Calculations on a pair made of a substitutional nitrogen impurity at the oxygen site and a substitutional nitrogen impurity at the oxygen site (N<sub>O</sub>–N<sub>O</sub>) in quartz-type GeO<sub>2</sub> (charge +1, spin 1/2, about C1 symmetry, nucleus: Ge with 3 O at 1.71 to 1.74 Å and 1 N at 1.92 Å, 2.72 Å from the atom with the most spin) with DD-PBE0 on HSE06 geometries yield a quadrupole coupling eQVzz/h of ⁷³Ge of -38.3 MHz and a net spin on the atom (in its Voronoi cell) of 0.001 electrons.